Computed values

C in place of one N atom in the top plane of the TiN(100) surface by r2SCAN+rVV10 on rescaled rev-vdW-DF2 geometries (remark: the same calculation in rev-vdW-DF2 missed its lab check on pure metals; run without spin, though it may be magnetic) -> substitution energy (C taken from gaseous CH4 minus 2 H2, N returned to gaseous NH3 minus 3/2 H2) 2.10 eV, solute segregation energy (zero at the corresponding site 4.3 Å deep, negative where this site is more stable) 0.18 eV
CO* → C* + O* on Al/Rh-terminated RhAl(110) by harmonic transition-state theory on r2SCAN+rVV10//rev-vdW-DF2 (remark: the same calculation in rev-vdW-DF2 missed its lab check on barriers) -> log10 of the forward rate constant in s⁻¹ at 200 °C -17.9, log10 of the forward rate constant in s⁻¹ at 300 °C -12.7, log10 of the forward rate constant in s⁻¹ at 400 °C -9.0, log10 of the reverse reaction rate per site in s⁻¹ at unit coverages and 300 °C 0.4, log10 of the reactive sticking probability at 300 °C -10.8